rev-vdW-DF2 predicts that the reaction Ru(acac)2* + O* → Ru(acac)* + CH3C(O)2CHC(CH3)O* on Ru(10-15) (acac: acetylacetonate) (remark: this method puts whole depositions too far uphill) has a reaction energy (each species adsorbed separately) of 0.35 eV.

optB88-vdW//r2SCAN+rVV10 predicts that the reaction PhNMe2 → C8H10N* + H* (by C-H scission; PhNMe2 = N,N-dimethylaniline) on clean copper (111) surface (0.88 nm² surface unit cell) (remark: not checked against measurements) has a reaction energy (from the separated reactants to the adsorbed products, with the surface annealed) of -0.42 eV.